Simulation summary

H₃Y₂ in P4₂/mcm, no. 132; r2SCAN meta-GGA; net magnetization 0.00 μB per atom